DFT (r2SCAN) gives tetragonal GaYb2Ge2 [P4/mbm] a magnetic moment of 0.00 μ_B/atom.
r2SCAN+rVV10 predicts that trigonal MgTlSiTe3 [P-31m] has a magnetic moment of 0.00 μ_B/atom.